First-principles data

TASK gives an O vacancy near the interface of orthorhombic Hf0.5Zr0.5O2(100) on amorphous SiO2 (located 1.8 Å inside the orthorhombic Hf0.5Zr0.5O2 layer from interface 1) (remark: one site in one model; the same calculation in HSE06 missed its lab check) an E_t − E_V (0/-2, o-Hf0.5Zr0.5O2) of 4.82 eV.
CCSD(T) with measured sublimation enthalpies and rev-vdW-DF2's formation energy of the solid gives the net deposition reaction MoO2Cl2(g) + 5/2 SiH4(g) = MoSi2(s) + 1/2 SiCl4(g) + 3 H2(g) + 2 H2O(g) a 298 K reaction enthalpy of -4.26 eV.
HSE06 on r2SCAN geometries gives a Ga atom (with a share of the trapped electrons; neighbours O at 1.97, 2.01 and 2.04 Å; nearest metal Zn at 2.90 Å; 1.65 Å from the defect) at an O vacancy with one H 3.1 Å away (charge -1; as H on metal; the missing O was bonded to 3 Ga; the metals nearest to the vacant site are Ga at 1.6 Å, Ga at 2.3 Å, Ga at 2.6 Å, Ga at 3.0 Å and Zn at 3.2 Å) in amorphous phase of In-Ga-Zn-O with 1:4:1 cation stoichiometry (remark: such values missed their lab check; a learned potential made the glass; it may ionize in a larger cell; metals trap two of the electrons, and in HSE06 such forms are almost never as stable as charge +1; includes a lasting rearrangement of the glass) a C_Q(⁷¹Ga) of -22.5 MHz and an electric-field-gradient (EFG) asymmetry η of 0.08.
r2SCAN predicts that Re at the Σ3 (111)[1-10] symmetric tilt grain boundary of bcc Mo (Mo substitutional site, 2.9 Å off the boundary plane, 1 solute/0.69 nm²) (remark: this method missed its lab check) has a segregation energy ΔE_seg from a bulk Mo substitutional site (negative if bound) of -0.13 eV.
r2SCAN+rVV10 gives the reaction Si-Si + HCl → Si-Cl + H-Si of one molecule with one Si-Si bond in silicon-rich amorphous SiN:H network in which H makes up 13% of the atoms (Si52N56H16 cell) (scission of a representative 2.44 Å Si–Si bond, attacked end attached to 3 N and 1 Si, leaving end to 3 N and 1 Si at 90°, 114° and 119° relative to the scissile bond) (remark: not checked against measurements; the glass is a bond-switching model) a pre-reactive complex energy relative to the separated reactants (free molecule and empty glass) of 3.83 eV.
PBEsol on HSE06 geometries gives Al-site Pt in 2H-AlN (charge +2, spin 1/2, about Cs symmetry, nucleus: Al with 4 N at 1.85 to 1.94 Å, 2.97 Å from the atom with the most spin, mean of 2 alike) (remark: the isotropic part lacks core polarization) an isotropic hyperfine parameter a for ²⁷Al of -3.81 MHz and a ²⁷Al anisotropic hyperfine constant b (A∥ = a + 2b) of 0.41 MHz.
r2SCAN predicts that an O atom (bonded to 1 In and 2 Ga; 3.17 Å from the defect) at interstitial H (charge +1; as a hydroxyl; nearest metals Ga at 2.3 Å, Ga at 2.5 Å, In at 2.8 Å, Ga at 2.8 Å and In at 3.3 Å) in non-crystalline In-Ga oxide of metal composition In:Ga = 1:5 (remark: not checked against measurements; a learned potential made the glass; includes a lasting rearrangement of the glass; without the cell's charged background, about 0.2 eV higher per unit of positive charge; with the core hole its sign may differ) has an O 1s XPS binding energy shift (initial-state approximation) referenced to the mean of all O sites in the defect-free film of 0.01 eV and an initial-state O 1s core-level binding energy shift relative to the same atom in the defect-free structure of 0.02 eV.
harmonic transition-state theory on rev-vdW-DF2 predicts that the dissociation of adsorbed H2O into adsorbed OH and H on Ru(10-15) with 1.8 preadsorbed ethylbenzene molecules per nm² (1.69 nm² cell, PhEt: ethylbenzene) (remark: this method missed its lab check on clean surfaces' barriers; any barrier to entering the layer is left out) has a log10 of the reactive sticking coefficient at 300 °C, neglecting site blocking by the layer of -2.0.
rev-vdW-DF2 predicts that the CH2CC* → CHCC* + H* step on a η2-CuAl(001) slab with Al/Cu termination, Miller indices referred to axes b < c < a has a stretched C-H bond length in the TS geometry (bond breaking) of 1.72 Å, a magnitude of the imaginary vibrational wavenumber at the saddle point, slab kept rigid of 596 1/cm, a net adsorbate charge at the transition state from Bader analysis of -2.06 e and a ΔE_ZPE‡ for the forward reaction of -0.18 eV.
LAK on r2SCAN geometries gives the F-43m SiGe host with beryllium incorporated at 1.56% of the silicon lattice positions (3.7×10²⁰ cm⁻³) (chemically ordered alloy, periodic neutral impurities, r2SCAN lattice of the undoped host, spin-orbit coupling neglected) (remark: the same calculation in HSE06 missed its lab check) a calculated shift in band-gap energy when the undoped host is given as many holes, balanced by a uniform negative background charge of 0.015 eV, an optical mass of the pristine host at the same hole density with compensating jellium of 0.335 m_0 and an unscreened plasma energy of the undoped host at the same hole concentration with a jellium background of 1.74 eV.
r2SCAN predicts that a Ga atom (bonded to 4 O; 3.25 Å from the defect) (the lower in shift of 2 such) at an O vacancy holding two H (charge 0; as two H on metals; the missing O was bonded to 2 Ga and 1 Zn; nearest metals Ga at 2.0 Å, Zn at 2.0 Å, Ga at 2.3 Å, Ga at 3.2 Å and Ga at 3.2 Å) in non-crystalline Ga-Zn oxide of metal composition Ga:Zn = 2:1 (remark: not checked against measurements; a learned potential made the glass; with the core hole its sign may differ) has a Ga 1s XPS binding energy shift (initial-state approximation) referenced to the mean of all Ga sites in the defect-free film of -0.20 eV and an initial-state Ga 1s core-level binding energy shift relative to the same atom in the defect-free structure of 0.11 eV.
r2SCAN + harmonic transition-state theory predicts that migration of the He interstitial in AlSc (#221) (helium pressure of 1 bar, dilute limit assumed, ignoring compound formation) (remark: not checked against measurements) has a log10 P (permeability in atoms/m/s, T = 100 °C) of -29.1, a log10 P (permeability in atoms/m/s, T = 400 °C) of -8.8 and a log10 P (permeability in atoms/m/s, T = 800 °C) of 0.7.
ωB97M-V//ωB97X-D3(BJ) gives the reactant complex of the gas-phase reaction MoO2(acac)2 + SiH3NHSiH3 → MoO(N(SiH3)2)(acac)2(OH) (singlet; second reactant: a molecular model of an imide bridge; surface modeled: silicon nitride; acac: acetylacetonate) (remark: not checked against measurements) a relative enthalpy at 298 K (vs. separated reactants) of -35.4 kJ mol⁻¹.
r2SCAN+rVV10 gives a surface Ta atom (bonded to 3 N, and to Cl and Mo of the adsorbate; level with the adsorbate-free surface's top heavy atom) beside reacted MoCl5 (split into Cl2Mo (on Ta) and 3 × Cl (on Ta)) on bare θ-TaN(0001), ending in Ta (surface coverage 1.12 nm⁻²) (remark: the surface is metastable, as it has a lower form; other products may be lower) a shortest Ta–N bond length of 2.22 Å, a longest Ta–N bond length of 2.25 Å, a bond length between surface Ta and adsorbate Cl of 2.58 Å and a bond length between surface Ta and adsorbate Mo of 2.62 Å.
transition-state theory on RPBE//r2SCAN+rVV10 gives the etch step CH2F2(g) → CH2F (on 1 O and 1 Sn) + F (on 1 Sn) (CH2F2 breaking its C-F bond) on bare rutile SnO2(110) (1.29 nm² cell) (remark: not checked against measurements; sensitive to the slab's thickness) a decadic logarithm of the barrier-crossing frequency per vacant site in s⁻¹ from the gas at 1 Torr and 25 °C of -17.8, a decadic logarithm of the barrier-crossing frequency per vacant site in s⁻¹ from the gas at 1 Torr and 250 °C of -9.7 and a decadic logarithm of the barrier-crossing frequency per vacant site in s⁻¹ from the gas at 1 Torr and 600 °C of -5.2.
r2SCAN predicts that a pair of substitutional aluminum (replacing rhodium) and interstitial nitrogen atoms in Rh (#225) (cell with 108 lattice sites, defect–defect distance 3.38 Å, 3 bridging host atoms, N 6-fold coordinated to Rh) (remark: not checked against measurements) has a binding energy (positive for attraction) of 0.117 eV.
DD-PBE0 on HSE06 geometries gives Hf on Si's site next to O on N's site in β-Si3N4 (P63/m) (charge 0, spin 1/2, on the N site with 3 Si at a mean 1.73 Å, about Cs symmetry, nucleus: Si with 4 N at 1.73 to 1.74 Å, 4.64 Å from the atom with the most spin) (remark: this charge is never the stable one) a site spin magnetisation (Voronoi-cell integration) of 0.013 electrons.
r2SCAN+rVV10//rev-vdW-DF2 predicts that the reaction SiH3N(CH3)2* → N(CH3)2* + SiH3* on Si-terminated CoSi2(111) precovered with 9.0 Cl per nm² (1.12 nm² cell) (remark: the same calculation in rev-vdW-DF2 missed its lab check on clean surfaces' barriers; the surface itself rearranges; the layer rearranges into a higher form than its reference, and a lower one may exist; may include a further rebuilding of the surface; a lower path may have been missed; no saddle, and the path may rise further) has a barrier along the proposed path, relative to the adsorbed reactant of 2.93 eV and an E_a,app along the proposed path (gas-phase reactant as reference) of 2.52 eV.
r2SCAN+rVV10 predicts that a C atom (in a molecule with no bond to the surface; bonded to 3 H and N; one of 4 alike) of intact adsorbed Mo(NtBu)2(NMe2)2 on (101)-oriented α-cristobalite SiO2 with surface concentrations of 2.4 × 10¹⁴ OSi(CH3)3/cm² and 2.4 × 10¹⁴ OH/cm² (surface coverage 0.61 nm⁻²) (remark: one of several forms of this termination) has a shortest C–H bond length of 1.09 Å, a longest C–H bond length of 1.10 Å, a d(C–N) of 1.45 Å and a vertical position with respect to the top non-H surface atom prior to adsorption of 0.5 Å.
harmonic transition-state theory on optB88-vdW//rev-vdW-DF2 gives the surface reaction NH2_ads → NH_ads + H_ads on single-crystal Ir(100) (remark: the same calculation in rev-vdW-DF2 missed its lab check on barriers) a decadic logarithm of the forward rate coefficient in s⁻¹ at 200 °C of 1.8, a decadic logarithm of the forward rate coefficient in s⁻¹ at 300 °C of 3.9, a decadic logarithm of the forward rate coefficient in s⁻¹ at 400 °C of 5.3 and a log10(k_rev/s⁻¹) at 300 °C, per site at unit coverages of 4.2.
LAK on r2SCAN geometries predicts that an O atom (bonded to 1 In and 2 Ga; 2.97 Å from the defect) at interstitial H (charge -1; as a hydroxyl; nearest metals Ga at 2.5 Å, In at 2.7 Å, In at 2.9 Å, In at 2.9 Å and In at 3.0 Å) in amorphous phase of In-Ga-Zn-O with 3:2:1 cation stoichiometry (remark: such values missed their lab check; a learned potential made the glass; it may ionize in a larger cell; metals trap two of the electrons, and in HSE06 such forms are almost never as stable as charge +1; includes a lasting rearrangement of the glass) has a C_Q (e²qQ/h) of ¹⁷O of 3.87 MHz.
RPBE gives CdTe (#216) (uniaxial deformation normal to the (111) planes, Poisson effect suppressed) a true tensile stress σ at ε = 1.2% of 0.63 GPa, a true tensile stress σ at ε = 3% of 1.52 GPa, a true tensile stress σ at ε = 6% of 2.80 GPa, a true tensile stress σ at ε = 9% of 3.70 GPa, a true tensile stress σ at ε = 10.5% of 3.93 GPa and a true tensile stress σ at ε = 11.4% of 3.96 GPa.
B3LYP-D4/C-PCM with no outer waters predicts that [HfF4(H2O)4] (solvent: water) (spin singlet, dodecahedral coordination) has a largest harmonic vibrational wave number ν̃ of 3831 1/cm.
PBEsol at r2SCAN's lattice gives Zr-site Li in m-O2Zr (charge -3, C1 symmetry, atom: the defect's Li, with 4 O as neighbours) a highest single-atom vibrational wavenumber with all other atoms frozen of 368 1/cm.
r2SCAN+rVV10 gives an O vacancy near the SiO2 interface on the polar faces of 4H-SiC (model 3) (5.6 Å into the amorphous SiO2 from interface 1, the Si face, (0001), of 4H-SiC against SiO2, total charge 0, reaction: Si-Si + H2 → Si-H + H-Si) (remark: one path at one site in one model; may include a change elsewhere in the stack; not checked against measurements) a barrier for the forward reaction of 1.94 eV, a reverse reaction barrier of 3.30 eV and a reaction energy ΔE_r (E_FS − E_IS) of -1.35 eV.
PBEsol ΔSCF on r2SCAN+rVV10 geometries predicts that a C atom (in C6H14N; bonded to 3 H and C; one of 4 alike) of the adsorbed product of the step SiH3(NiPr2) → SiH3* + NiPr2* on bare, unpassivated (100) TiN (surface coverage 0.86 nm⁻²) (remark: its lab check passed, but had no case like this; the product may have lower forms; the hole is probably overscreened in this small cell) has an E_B(C 1s) (E_F = 0, calibrated to one experimental line) of 285.20 eV.
LDA gives B1 CaO with 8 substitutional Ba on the Ca sublattice per 16-formula-unit supercell (one special quasirandom structure, stress-free, space group P1, pseudo-cubic axes ordered a ≤ b ≤ c) (remark: not checked against measurements; includes local shifts around the defects) a mean polar off-centring of calcium along the a axis of 0.076 Å, an average b-axis polar displacement of calcium atoms of 0.074 Å, an average c-axis polar displacement of calcium atoms of 0.134 Å and an ionic polarization P_ion (nominal charges) of 17.7 μC/cm2.
one-shot HSE06 on r2SCAN+rVV10 orbitals and geometries gives a slab model of the monoclinic ZrO2 (001) surface (P21/c, free-standing, 6 cation layers) (unpassivated slab, 2×1 in-plane supercell, 1 Ti in place of Zr per 54 Å², dopants in the outermost cation plane) (remark: not checked against measurements) a solution energy E_sol referenced to rutile-phase TiO2 and monoclinic ZrO2 of -0.592 eV per Ti.
rev-vdW-DF2 predicts that Ni(cyclo[CCHCHCHCH])(NO) adsorbed at Ni2Al3(10-11) terminated by Al (remark: some starts fell apart, so it may be short-lived) has a minimum adsorbate–surface Ni–Al distance of 2.29 Å, a minimum adsorbate–surface C–Al distance of 2.01 Å, a minimum adsorbate–surface N–Al distance of 1.97 Å, a minimum adsorbate–surface O–Al distance of 1.77 Å, a longest Ni-C bond length in the adsorbate of 2.21 Å and a longest intra-adsorbate C-C bond length of 1.45 Å.
HSE06 on r2SCAN geometries gives an In atom (bonded to 5 O; 3.94 Å from the defect) at an O vacancy (charge +2; the missing O was bonded to 3 In; nearest metals In at 2.3 Å, In at 2.6 Å, Ga at 2.9 Å, In at 3.3 Å and Ga at 3.4 Å) in amorphous In-Ga oxide (In:Ga = 2:1) (remark: such values missed their lab check, which had only other elements; a learned potential made the glass) an indium-115 quadrupolar coupling C_Q of 117 MHz.
optB88-vdW//rev-vdW-DF2 gives AlI3* → AlI2* + I* over Al/Ni-terminated NiAl(110) carrying 2.4 dmap/nm² (1.64 nm² cell, dmap: 1-dimethylamino-2-propoxide) (remark: the same calculation in rev-vdW-DF2 missed its lab check on clean surfaces' barriers; it may split as it lands; the layer has a lower arrangement that the search missed; the saddle has no imaginary mode on a rigid slab) an activation barrier relative to the adsorbed reactant of 0.40 eV.
binary-encounter-Bethe (BEB) theory on G0W0 levels//ωB97X-D3(BJ) gives gaseous HiPr-fmd (name: N,N'-diisopropylformamidine) (remark: not checked against measurements) an electron energy E_max at peak ionization cross section of 74 eV.